Calculated properties

Within r²SCAN, the (10-1) surface of Ba2InSn (P21/m) (ending in 2 Ba over InSn, from the bulk band edges) is found to have an electron affinity of 2.06 eV. Within HSE06, monoclinic Y$_{2}$MoO$_{6}$ (1 0 0) (O-terminated, with O and Y beneath, from the bulk band edges) is found to have an electron affinity of 3.48 eV. The (1 1 1) facet of Ni$_{2}$FeO$_{2}$(BO$_{3}$) (Pbam, no. 55) (terminated by FeO (out of FeO$_{2}$B), with O, OB (out of FeO$_{2}$B) and Ni$_{2}$O$_{4}$ beneath, from the bulk band edges) was studied in HSE06, where its electron affinity equals 3.51 eV. Within r²SCAN, the (010) surface of NaAl5Ti2O12 (Pbam) (ending in half a plane of NaAl over O, from the bulk band edges) is found to have an electron affinity of 2.86 eV. Within HSE06, the (1 1 0) facet of silicon triboride (SiB$_{3}$) (Imma, no. 74) (B-terminated, with 2 B beneath, from the bulk band edges) is found to have an electron affinity of 3.04 eV. BiSnBS$_{4}$ (1 0 $\bar{1}$) (P2$_{1}$, no. 4) (SnS-terminated, with 2 S beneath, from the bulk band edges) was studied in r²SCAN+rVV10, where its electron affinity equals 3.65 eV. Within r²SCAN, the (210) surface of CsBC3BrF9 (P213) (ending in F (out of CsBF2) over F (out of CF4), CF (out of C2F), F (out of 4 F), F, C, F (out of BF), B (out of BF), CsBr2F2, F, CF, 3 F (out of 4 F), C (out of C2F), CF3 (out of CF4), CsBF2, C2F2, CsBF (out of CsBF2) and CF4, from the bulk band edges) is found to have an electron affinity of 1.33 eV. SrZnPF (1 0 1) (P4/nmm, no. 129) (P-terminated, with ZnF beneath, from the bulk band edges) was studied in HSE06, where its electron affinity equals 3.14 eV. ordered AgGaTe$_{1.5}$S$_{0.5}$ (1 1 $\bar{1}$) (C2, no. 5) (Ag-terminated, with Te beneath, from the bulk band edges) was studied in r²SCAN+rVV10, where its electron affinity equals 4.33 eV. K$_{2}$Ni(H$_{2}$P$_{2}$O$_{7}$)$_{2}$·2H$_{2}$O (1 0 0) (P$\bar{1}$, no. 2) (terminated by H (out of HO), with O (out of HO) and K beneath, from the bulk band edges) was studied in r²SCAN+U, where its electron affinity equals 1.58 eV. Within r²SCAN+rVV10, the (001) surface of BiAsS3 (Pnma) (ending in S over Bi, from the bulk band edges) is found to have an electron affinity of 4.60 eV. Within HSE06, AgPb$_{4}$O$_{4}$Cl (1 0 1) (P4/n, no. 85) (Pb-terminated, with Pb beneath, from the bulk band edges) is found to have an electron affinity of 2.24 eV. Within r²SCAN, Be$_{2}$(BO$_{3}$)F (10$\bar{1}$4) (R$\bar{3}$c, no. 167) (O-terminated, with Be beneath, from the bulk band edges) is found to have an electron affinity of 1.66 eV. BaPdS$_{2}$ (1 3 0) (Cmcm, no. 63) (S-terminated, with BaS beneath, from the bulk band edges) was studied in r²SCAN+rVV10, where its electron affinity equals 4.08 eV. Within r²SCAN, BiScWO$_{6}$ (0001) (P$\bar{3}$1c, no. 163) (terminated by half a layer of Bi, with 3 O beneath, from the bulk band edges) is found to have an electron affinity of 3.21 eV. Within r²SCAN, BiGaTeO$_{6}$ (11$\bar{2}$0) (P312, no. 149) (terminated by half a layer of O, with half a layer of O and O beneath, from the bulk band edges) is found to have an electron affinity of 3.89 eV.